PBEsol run on PdAu2 in I4/mmm, (001) surface, 17.8 Å film finished: computed bandgap = 0.0 eV
PBE+D3(BJ) run on monoclinic InTe in C2/m, monoclinic (remark: doubtful: it includes the strain energy of another functional's geometry) finished: E_form = -0.3 eV per atom; vs experiment: InTe (I4/mcm): formation enthalpy = -17.2 kcal/mol (298 K)
r²SCAN+D3(BJ) run on rhombohedral Cd2GeO6Si in R3, rhombohedral, Ga at the Si position (Ga_Si), 1 in 4 finished: computed width of the largest electronic gap close to EF = 2.610 eV, computed electronic gap between occupied and empty levels = 0.000 eV
HSE06@PBE run on zinc-blende GaP in F-43m finished: computed bandgap = 2.3 eV; vs experiment: band gap = 2.26 eV (approximate)
PBEsol run on orthorhombic AgNi3Zn4 in Cmmm, orthorhombic finished: computed bandgap = 0.0 eV
PBE+D3(BJ) run on MnBi2Se2Te2 in R-3m finished: E_form = -0.3 eV per atom
PET-OMat-S (machine-learned potential) run on cubic Mo in Im-3m, cubic finished: GH = 110.2 GPa, modulus of elasticity (Hill average) = 287.7 GPa, elastic stiffness c11 = 434.9 GPa, elastic stiffness c12 = 152.1 GPa, elastic stiffness c44 = 93.22 GPa; vs experiment: shear modulus = 120 GPa (polycrystal, arc-cast), Young's modulus = 343 GPa (single crystal or bulk), C11 = 460 GPa (bcc), C12 = 176 GPa (single crystal, 293 K, ultrasonic), C44 = 110 GPa (bcc, single crystal, 298 K)
PBEsol run on rhombohedral ClGePSn in R3m, rhombohedral, (11-20) surface plane, 7.8 Å film finished: specific surface energy = 0.4 J/m^2
PBE run on vacancy-ordered double perovskite Rb2TeCl6 in Fm-3m, (111) surface, 6.1 Å film finished: IP = 6.2 eV
rev-vdW-DF2 run on tetragonal BiO2Y2 in I4/mmm, tetragonal, (100) surface plane, 9.7 Å film finished: workfunction = 3.2 eV
PET-MAD-S 1.6 (machine-learned potential) run on trigonal C5GeSn6 in P3m1, trigonal, B at the C position (B_C) (site 5 of 5), 1 in 15 (remark: doubtful: it includes the strain energy of another functional's geometry) finished: ΔE_sub = 0.0 eV
PBE run on baddeleyite-type NOTa, (010) surface plane, 7.6 Å film finished: IP = 3.3 eV
PBEsol run on orthorhombic TaTi in Cmmm, orthorhombic, (010) surface plane, 13.7 Å film finished: density of states N(E) averaged over approximately EF ± 0.2 eV = 1.729 states/eV per atom
MACE-MPA-0 (machine-learned potential) run on trigonal C5GeSi8Sn2 in P3m1, trigonal finished: mean atomic volume = 15 Å^3/atom
PBE0 run on orthorhombic AlIn2N3 in Cmc21, orthorhombic finished: computed width of the largest electronic gap close to EF = 2.523 eV, computed electronic gap between occupied and empty levels = 2.523 eV
LDA run on BrGe2P, Te at the Br position (Te_Br) in a sheet, 25% Te finished: workfunction = 5.5 eV